{"compound": "DyAuIn2", "space_group": "Cmcm", "method": "linear response in r2SCAN", "electron-phonon coupling constant λ": 0.45}
{"compound": "MgPd2In3", "space_group": "P-4m2", "system": "spin-orbit: if heavy", "method": "linear response in r2SCAN", "electron-phonon coupling constant λ": 0.34}
{"compound": "Ti3InO", "space_group": "Cmcm", "method": "linear response in r2SCAN", "electron-phonon coupling constant λ": 0.33}
{"compound": "Tm6RuZn5", "space_group": "Cmmm", "method": "linear response in r2SCAN", "electron-phonon coupling constant λ": 0.40}
{"compound": "Y5GaS4", "space_group": "I4/m", "method": "linear response in r2SCAN", "electron-phonon coupling constant λ": 0.29}
{"compound": "Sr2Zn5Al5", "space_group": "Pmmm", "method": "linear response in r2SCAN", "electron-phonon coupling constant λ": 0.42}
{"compound": "ZrTi2O", "space_group": "Cmmm", "method": "linear response in r2SCAN", "electron-phonon coupling constant λ": 0.33}
{"compound": "CaPdSi", "space_group": "P21/c", "method": "linear response in PBEsol", "electron-phonon coupling constant λ": 0.45}
{"compound": "HoScOs", "space_group": "Pnma", "method": "linear response in r2SCAN", "electron-phonon coupling constant λ": 0.18}
{"compound": "Sc5Pd4Si6", "space_group": "Immm", "method": "linear response in r2SCAN", "electron-phonon coupling constant λ": 0.21}
{"compound": "Nb8Fe", "space_group": "Fmmm", "method": "linear response in r2SCAN", "electron-phonon coupling constant λ": 0.72}
{"compound": "MgPt7", "space_group": "Fm-3m", "method": "linear response in r2SCAN", "electron-phonon coupling constant λ": 0.47}
{"compound": "Sr2Ag5Ga5", "space_group": "Pmmm", "method": "linear response in PBEsol", "electron-phonon coupling constant λ": 0.62}
{"compound": "ZrCu4Si2", "space_group": "P42/mnm", "method": "linear response in r2SCAN", "electron-phonon coupling constant λ": 0.29}
{"compound": "Nb2Si", "space_group": "I4/mcm", "method": "linear response in r2SCAN", "electron-phonon coupling constant λ": 0.40}
{"compound": "BaRh2Ga3", "space_group": "Cmcm", "method": "linear response in r2SCAN", "electron-phonon coupling constant λ": 0.40}